Compound	System	Theory	Bond angle ∠(Cl–Ga–Cl) [deg]	Smallest angle subtended at gallium by its chlorine and nitrogen neighbours [deg]	Maximum bond angle θ(Cl-Ga-N) [deg]
gaseous GaCl2(dmp)	name: dichloro(3-dimethylaminopropyl)gallium	ωB97X-D3(BJ)	111	103	104